crystal, system, theory, remark, result
bare rutile TiO2(110), "ordered monolayer of the thiol C18H38S (R-SH → RS* + H*, R = octadecyl, H* on a surface anion), 5.23 molecules per nm², 2 per cell", optB88-vdW on rev-vdW-DF2 geometries, "not checked against measurements; sensitive to the slab's thickness; not every molecule is bonded to the surface; protons moved, so the layer isn't quite the equation's product", energy change per molecule on reaction of the gas with the uncoated surface (negative if energy is released) -2.78 eV
bare Cu(111) substrate, "ordered monolayer of the amine C18H39N (R-NH2 → RNH2*, R = octadecyl), 3.64 molecules/nm², 1 per cell", r²SCAN+rVV10 on rev-vdW-DF2 geometries, not checked against measurements, energy change per molecule on reaction of the gas with the uncoated surface (negative if energy is released) -2.28 eV; substrate work function before coating 4.95 eV
α-cristobalite SiO2(101) with 4.9 single silanols per nm², "ordered monolayer of the silanetriol C12H12O3Si (O-H* + R-Si(OH)3 → O-Si(OH)2R* + H2O, R = biphenyl-4-yl), 4.9 molecules per nm², 2 per cell", rev-vdW-DF2, not checked against measurements; the silanes aren't cross-linked; includes a rearrangement of the surface, energy change per molecule on reaction of the gas with the uncoated surface (negative if energy is released) -1.06 eV; SAM formation energy per area vs the unfunctionalized surface and gas-phase precursor (favorable when negative) -5.2 eV/nm²
bare (111) surface of Cu2O, "ordered monolayer of the amine C4H11N (R-NH2 → RNH2*, R = butyl), 3.23 molecules/nm², 1 per cell", r²SCAN+rVV10 on rev-vdW-DF2 geometries, not checked against measurements; a non-stoichiometric surface may be more stable; includes a rearrangement of the surface, energy change per molecule on reaction of the gas with the uncoated surface (negative if energy is released) -2.04 eV